Simulation summary

| Compound | Symmetry | System | Method | Remark | Result |
|---|---|---|---|---|---|
| aqueous [Fe(C3H2O4)2(H2O)2]⁻ ion | - | octahedral, sextet, ligand bound by 4 carboxyl O; ligand, in any protonation state: malonate | B3LYP-D4/C-PCM with no outer waters | - | O-H bond length of the most positive H 0.972 Å; zero-point energy 414.6 kJ/mol; coordination number of Fe 6 |
| amorphous InGaZnO4 with a low mass density of 5.24 g cm⁻³ | - | O atom (bonded to 1 In, 1 Ga and 1 Zn at 1.78 to 2.31 Å), defect-free quenched configuration #4 | LAK on r2SCAN geometries | such values missed their lab check; a learned potential made the glass | quadrupole coupling C_Q of ¹⁷O 4.65 MHz |
| tetragonal SrTiO3 | I4/mcm | vacancy of Sr, charge -2 | r2SCAN meta-GGA | such values missed their lab check | initial-state O 1s binding-energy shift from the perfect crystal (one atom 2.7 Å from the defect's centre) 0.07 eV; initial-state O 1s binding-energy shift from the perfect crystal (mean over 5 atoms 2.8 Å from the defect's centre) 0.07 eV; initial-state O 1s binding-energy shift from the perfect crystal (mean over 6 atoms 2.9 Å from the defect's centre) 0.07 eV; initial-state O 1s binding-energy shift from the perfect crystal (one atom 4.7 Å from the defect's centre) -0.09 eV; initial-state O 1s binding-energy shift from the perfect crystal (one atom 4.8 Å from the defect's centre) -0.09 eV |
| Ir–Ir pair (neutral atoms, isolated) | - | lowest electronic state found, head-on collision, vs. center-of-mass energy | scalar-relativistic r2SCAN | not checked against measurements | distance of closest approach (at 1000 eV) 0.775 Å; distance of closest approach (at 3000 eV) 0.587 Å |
| Si–H bond-breaking reaction of Si(OH)2F-H with HF in water | - | associative pathway, 3 additional explicit waters, etchant concentration 1 mol/L | PBE0-D3(BJ)/SMD//B3LYP-D4 | this method missed its lab check | Gibbs energy of the reactant complex relative to the separated reactants (25 °C) 13.1 kJ/mol; Gibbs energy of the first transition state relative to the separated reactants (Si-F forms and 2 H transfers, 25 °C) 32.6 kJ/mol; Gibbs energy of the intermediate relative to the separated reactants (adduct, 25 °C) 21.7 kJ/mol; Gibbs energy of the second transition state relative to the separated reactants (Si-H breaks and H transfer, 25 °C) 65.3 kJ/mol; Gibbs energy of the product complex relative to the separated reactants (25 °C) -75.2 kJ/mol |
| gaseous ZrF(NMe2) | - | name: (dimethylamido)fluorozirconium | r2SCAN-D4//ωB97X-D3(BJ) | the singlet is spin-contaminated, so the true gap may differ much; a ground state's spin is unsure | electronic energy of the singlet relative to the triplet 0.09 eV |
| gaseous ZnEt2(NCMe) | - | name: (acetonitrile)diethylzinc | ωB97M-V//ωB97X-D3(BJ) | not checked against measurements | vertical ionization energy 7.89 eV; adiabatic ionization energy 7.04 eV |
| a (001) superlattice of rutile TiO2 and ZrO2 | - | 7 and 1 cation planes in turn, stress-free, space group Pmna, the ideal rutile cell's axes a ≤ b, single domain at 0 K and fixed strain | DFT (PBEsol) | the same calculation in r2SCAN+rVV10 missed its lab check; undoped rutile TiO2 comes out much too soft | lowest principal static permittivity 161; middle principal static permittivity 169; highest principal static permittivity 347 |